{"compound": "bare Cu(111) versus amorphous HfO2 with 6.7 OH per nm²", "system": "initial uptake of dichlorobis(cyclopentadienyl)hafnium after the inhibitor bis(dimethylamino)dimethylsilane (100 Pa; a full layer wherever it stays), precursor at 10 Pa", "method": "transition-state theory on r2SCAN+rVV10 (no better than guessing on published processes)", "remark": "this method missed its lab check on sticking probabilities; first steps on ideal surfaces, not a film's selectivity; one patch of a glass that a learned potential made; the limits are for a further step that takes 1 s or no time; this approach missed its lab check on selectivity; uptake on Cu(111) may be too high; uptake on HfO2 is rough", "lower bound on the base-10 logarithm of the uptake rate on Cu(111) relative to HfO2 at 150 °C": 13.1, "lower bound on the base-10 logarithm of the uptake rate on Cu(111) relative to HfO2 at 250 °C": 8.3, "lower bound on the base-10 logarithm of the uptake rate on Cu(111) relative to HfO2 at 350 °C": 6.6, "upper bound on log10 of the uptake-rate ratio, Cu(111) to HfO2, at 150 °C": 16.3, "upper bound on log10 of the uptake-rate ratio, Cu(111) to HfO2, at 250 °C": 13.6, "upper bound on log10 of the uptake-rate ratio, Cu(111) to HfO2, at 350 °C": 11.6}